Simulation summary

With B3LYP-D4/C-PCM with 12 explicit outer waters, we obtain for the [Zn(NH₃)₃(OH)]⁺ cation in water (tetrahedral shape, 2S + 1 = 1) a ⟨r(Zn–NH₃)⟩ of 2.052 Å, an average Zn–O distance to the hydroxo ligands of 1.967 Å, a count of donated hydrogen bonds to outer-sphere water of 8 and a no. of H-bonds accepted from outer H₂O of 2. With B3LYP-D4/C-PCM with 12 explicit outer waters, we obtain for [Zn(NH₃)₄]²⁺ dissolved in water (tetrahedral shape, 2S + 1 = 1) a ⟨r(Zn–NH₃)⟩ of 2.043 Å, a count of donated hydrogen bonds to outer-sphere water of 8 and a no. of H-bonds accepted from outer H₂O of 0.00.